Compound & Space group & Method & Average QTAIM charge of Pb [e] & Average QTAIM charge of Ni [e] & Average QTAIM charge of Cr [e] & Average QTAIM charge of O [e] \\
\hline
PbNiCr$_2$O$_8$ & P$\bar{3}$m1 & r2SCAN+U & 1.60 & 1.49 & 2.21 & -0.94 \\